Simulation summary

## Ca₄Ga₇AlO₁₆ in Pm, No. 6
DFT-HSE06 results
calculated E_g^dir: 5.34 eV
calculated E_g^SOC: 5.25 eV

## CaHfN₂ in I4₁/amd, No. 141
DFT-HSE06 results
calculated E_g^dir: 1.07 eV
calculated E_g^SOC: 1.01 eV

## arsenic monosulfide in C2/c, No. 15
DFT-HSE06 results
calculated E_g^dir: 2.53 eV

## Sr3PdO4 in Pmmm
DFT-HSE06 results
calculated E_g^dir: 2.60 eV
calculated E_g^SOC: 1.97 eV

## NdYB2N4 in R32
DFT-r2SCAN results
remark: 4f levels left out
calculated E_g^dir: 2.76 eV

## manganese(III) bromide in Fddd, No. 70
r2SCAN+rVV10 results
calculated E_g^dir: 0.18 eV

## Ca₂CoFeO₅ in Ima2, No. 46
DFT-HSE06 results
calculated E_g^dir: 2.45 eV

## Dy₂Mn₂O₇ in Fd3̄m, No. 227
DFT-HSE06 results
remark: 4f levels left out
calculated E_g^dir: 2.68 eV

## LiSc2I2Br in I4/mmm
DFT-HSE06 results
calculated E_g^dir: 1.41 eV

## ZnGaPS in Pmn2₁, No. 31
DFT-HSE06 results
calculated E_g^dir: 2.75 eV
calculated E_g^SOC: 2.71 eV

## Ba₂MgH₆ in P3̄m1, No. 164
DFT-HSE06 results
calculated E_g^dir: 3.61 eV
calculated E_g^SOC: 3.61 eV

## Cs₂AcF₅ in Cmcm, No. 63
PBE0 results
calculated E_g^dir: 8.28 eV
calculated E_g^SOC: 8.10 eV
mass density: 5.43 g/cm^3
ΔE vs. competing phases: 56 meV atom⁻¹

## KTeO₃F in P2₁/c, No. 14
DFT-HSE06 results
calculated E_g^dir: 4.45 eV
calculated E_g^SOC: 4.44 eV

## KSr₇As₃Te₃ in R3, No. 146
DFT-HSE06 results
calculated E_g^dir: 2.43 eV
calculated E_g^SOC: 2.30 eV

## TiSnSeS₂ in Pnma, No. 62
DFT-HSE06 results
calculated E_g^dir: 0.60 eV

## Ac₂MgHfO₆ in R3̄, No. 148
PBE0 results
calculated E_g^dir: 7.08 eV
calculated E_g^SOC: 7.00 eV
mass density: 9.19 g/cm^3

## Li₂HgAl₂S₅ in C2, No. 5
DFT-HSE06 results
calculated E_g^dir: 3.64 eV

## Rb2VSe3 in C2/m
DFT-HSE06 results
calculated E_g^dir: 2.27 eV
calculated E_g^SOC: 2.24 eV

## MoB₂O₆ in P1̄, No. 2
DFT-r2SCAN results
calculated E_g^dir: 2.61 eV

## CuAl2O4H in R-3m
r2SCAN+U results
calculated E_g^dir: 3.70 eV

## AgAuSc2O4 in P-6m2
DFT-HSE06 results
calculated E_g^dir: 3.03 eV
calculated E_g^SOC: 2.45 eV

## RbLi₂Bi₂SbTe₃Se₃ in C2/m, No. 12
DFT-HSE06 results
calculated E_g^dir: 1.70 eV
calculated E_g^SOC: 0.93 eV

## CsBa2Sr4Ca2H5S6 in I4/mmm
r2SCAN0 results
calculated E_g^dir: 4.40 eV
mass density: 3.54 g/cm^3
ΔE vs. competing phases: 29 meV atom⁻¹

## BaSrBiInO6 in Pc
DFT-r2SCAN results
calculated E_g^dir: 1.16 eV